- As2Se2S (space group C2/m): r2SCAN+rVV10 shear modulus μ 20 GPa, E-modulus 47 GPa
- YFe10Si2 (space group C2/m): r2SCAN shear modulus μ 66 GPa, E-modulus 168 GPa
- Y2V3O9 (space group P21): r2SCAN+U shear modulus μ 87 GPa, E-modulus 222 GPa
- half-Heusler LiInSn (space group F-43m): r2SCAN shear modulus μ 28 GPa, E-modulus 68 GPa
- LaRhO3 (space group Pnma): r2SCAN shear modulus μ 63 GPa, E-modulus 171 GPa
- La3Ni4Ga4 (space group I-43m): r2SCAN shear modulus μ 39 GPa, E-modulus 104 GPa
- ordered CdTe0.25S0.75 (space group I-42m): r2SCAN+rVV10 shear modulus μ 15 GPa, E-modulus 42 GPa
- CaB2C6 (space group Fmm2): r2SCAN shear modulus μ 89 GPa, E-modulus 220 GPa
- Ta3SiN (space group Cmcm): r2SCAN shear modulus μ 132 GPa, E-modulus 339 GPa
- V2Ru3Si (space group P-3m1): r2SCAN shear modulus μ 130 GPa, E-modulus 336 GPa
- Tl2B2Se7 (space group C2/c): r2SCAN shear modulus μ 7 GPa, E-modulus 20 GPa
- InSn4Bi (space group C2/m): r2SCAN+rVV10 shear modulus μ 8 GPa, E-modulus 22 GPa
- Zn17W18TcN36 (space group Cm): r2SCAN shear modulus μ 121 GPa, E-modulus 319 GPa
- Cd31MnO16Te16 (space group C2): r2SCAN shear modulus μ 15 GPa, E-modulus 42 GPa
- Zr3Ta2Ga3 (space group P63/mcm): r2SCAN+rVV10 shear modulus μ 93 GPa, E-modulus 231 GPa
- NbGe (space group Pnma): r2SCAN shear modulus μ 46 GPa, E-modulus 125 GPa
- Y3ZnN (space group Pm-3m): PBEsol shear modulus μ 63 GPa, E-modulus 153 GPa
- ScCoGa5 (space group P4/mmm): r2SCAN shear modulus μ 60 GPa, E-modulus 152 GPa
- Hf4C3 (space group R-3m): r2SCAN shear modulus μ 95 GPa, E-modulus 243 GPa
- Y4HfN5 (space group Immm): LDA shear modulus μ 149 GPa, E-modulus 359 GPa
- RbDyMgSe3 (space group Cmcm): r2SCAN shear modulus μ 14 GPa, E-modulus 35 GPa
- Fe8Al3 (space group R-3m): PBEsol shear modulus μ 85 GPa, E-modulus 221 GPa
- Sc5Sn3 (space group P63/mcm): r2SCAN shear modulus μ 56 GPa, E-modulus 136 GPa
- Rb2Ag2ZrSe4 (space group C222): r2SCAN+rVV10 shear modulus μ 13 GPa, E-modulus 34 GPa